Computed values

SrHgAsI (space group R-3m); PET-OMat-S+D3(BJ) (machine-learned potential); volume: 32 Å³/atom
La2CoNi5Cu4 (space group Cmmm); r2SCAN (remark: doubtful: the average over energy may be far from the value at the Fermi level itself, and can even change the other way); density of states within about 0.4 eV of the Fermi level: 0.589 states/eV per atom
bismuth oxytelluride (space group I4/mmm); PBEsol; lowest optical phonon at the zone centre (negative if imaginary): 53.67 cm⁻¹
ordered CdSe0.5Te0.5 (space group R3m); PET-OMat-S (machine-learned potential); formation energy: -0.5 eV/atom